First-principles data

GaRhPdTi (I4̄m2) / DFT-r2SCAN / basal-plane resistivity scaling figure of merit (ρ_0λ) 70.32 10⁻¹⁶ Ω m² / bulk resistivity × MFP, c direction 24.49 10⁻¹⁶ Ω m²
ordered BaTeSe₀.₅S₀.₅ (P1) / WC (remark: doubtful: it includes the strain energy of another functional's geometry) / energy relative to the composition-weighted average of Ba₂Se₃S and Ba₂Te₃S in their P1 forms 11.71 meV atom⁻¹
Pt₃Se₂S₆ (P1) / DFT-HSE06 / ΔH_f -0.1 eV atom⁻¹
TlNi₂Fe₂ (R3̄m) / DFT-PBEsol / volume 13 Å^3/atom
VHf₃CN₃ (Pmmm) / DFT-PBEsol / spin polarisation in the vicinity of the Fermi level 27.66 % / Voigt–Reuss–Hill shear modulus 177.4 GPa / E_VRH 443.5 GPa / Poisson's ratio (Voigt–Reuss–Hill average) 0.250 / longitudinal wave velocity of the polycrystalline aggregate 6.645 km/s / shear sound speed (polycrystalline) 3.836 km/s
ScNi4Al (Cmmm) / DFT-PBEsol / lowest optical phonon frequency at Γ (imaginary shown as negative) 87.86 1/cm
silver aluminum selenide (P4̄m2) / DFT-PBEsol (remark: doubtful: two programs disagree under PBEsol) / lattice thermal conductivity (κ_xx + κ_yy + κ_zz)/3 at 300 K 1.754 W m⁻¹ K⁻¹ / κ_L perpendicular to c at 300 K 2.046 W m⁻¹ K⁻¹ / isotropic average of the lattice thermal conductivity tensor at 300 K in the absence of isotopic disorder 1.762 W m⁻¹ K⁻¹
Ta2W4Mo (R-3m) / DFT-PBEsol (remark: without LO-TO splitting) / maximum zone-center phonon frequency (no LO-TO splitting) 237 1/cm
Rh3Ag2Sb (P-3m1), -1.2% biaxial strain in the (0001) plane / rMS-RPBEl / density of states within about 0.2 eV of the Fermi energy 0.865 states/eV per atom
ordered Ba₀.₇₅Sr₀.₂₅C₂ (C2) / DFT-HSE06 (remark: doubtful: it includes the strain energy of another functional's geometry) / energy relative to the composition-weighted average of BaC₂ and SrC₂ in their C2/c forms 3.902 meV atom⁻¹
SnCdCu₂SeTe₃ (Cm) / MACE-MPA-0 (machine-learned potential) / volume 30 Å^3/atom
wurtzite CdTe (P63mc), -1% uniaxial strain along [0001] / DFT-PBEsol / energy difference ΔE with respect to the unstrained lattice 0.660 meV atom⁻¹ / uniaxial tensile stress (negative in compression) -0.540 GPa
Ga₂CdBa₂O₆ (C2/m) / HISS / calculated band gap E_g 4.2 eV
RbNbTe2 (P-6m2) / DFT-r2SCAN / volume 30 Å^3/atom
GeInSbSe (P3m1) / B3PW91 / calculated minimum direct band gap 1.079 eV
NbKSe₃ (R3̄) / DFT (LDA) (remark: doubtful: it includes the strain energy of another functional's geometry) / ΔH_f -0.8 eV atom⁻¹